Computed values

interstitial O in non-crystalline Ga$_2$O$_3$, site relaxing to a peroxide at q = 0, d(O–Ga) = 1.88, 2.08 Å on the first O and 1.88, 2.01 Å on the second, E$_F$ = E$_{CBM}$, μ_O = ½E(O$_2$) by HSE06 (relaxed in HSE06) (remark: a learned potential made the glass; not checked against measurements, and a related check on crystals missed; one site in one model) -> E$_f$ (q = 0) 1.14 eV, E$_f$ (q = -2) -2.71 eV
adsorbate-free TiN(100), reaction H2 → H* + H* (dissociative adsorption), 1.16 nm² surface cell by transition-state theory on RPBE//r2SCAN+rVV10 (remark: r2SCAN+rVV10 missed its lab check on barriers) -> decadic logarithm of the rate per available site in 1/s, from the gas phase over the barrier, at 1 Torr and 100 °C -10.2, decadic logarithm of the rate per available site in 1/s, from the gas phase over the barrier, at 1 Torr and 200 °C -7.3, decadic logarithm of the rate per available site in 1/s, from the gas phase over the barrier, at 1 Torr and 300 °C -5.4, decadic logarithm of the rate per available site in 1/s, from the gas phase over the barrier, at 1 Torr and 400 °C -4.0
wurtzite AlN co-doped with Zn (8.33% of cation sites) and Zr (8.33% of cation sites), fully relaxed Al$_{40}$Zn$_4$Zr$_4$N$_{48}$ supercell, one special quasi-random structure by HSE06 (remark: the same calculation in r2SCAN+rVV10 missed its lab check) -> in-plane optical dielectric constant (perpendicular to c) 4.54, high-frequency relative permittivity ε$_∞$ along c 4.79
single gas-phase pair of neutral Al and Cl atoms, lowest electronic state found, relative to the separated-atom limit by scalar-relativistic Hartree-Fock (remark: not checked against measurements) -> interaction energy at a separation of 0.9 Å 93.38 eV, interaction energy at a separation of 1 Å 64.64 eV, interaction energy at a separation of 1.1 Å 43.78 eV, interaction energy at a separation of 1.2 Å 28.22 eV, interaction energy at a separation of 1.3 Å 17.02 eV, interaction energy at a separation of 1.4 Å 9.306 eV